{"formula": "CdBr₂", "sg": "Cmcm, No. 63", "xc": "the Wannier-Mott model (on r2SCAN's masses and permittivity)", "a_exc (Wannier-Mott) [angstrom]": 8.6, "exciton binding energy in the hydrogenic Wannier model [eV]": 0.227}